crystal, system, theory, remark, vacancy–Sc NN distance in the optimized structure [angstrom], vacancy–Al NN distance in the optimized structure [angstrom]
(0001)-oriented wurtzite Al₀.₆₇Sc₀.₃₃N between shorted (110)-oriented molybdenum electrodes, "8 cation planes thick, ordered alloy with zigzag chains of the rarer cation, bcc Mo strained to fit the film, abrupt single-domain model, polarized from bottom to top, with one N vacancy in the layer of cation plane 5 from the bottom, one per 83 Å², neutral cell", r²SCAN+rVV10, not checked against measurements, 2.08, 1.92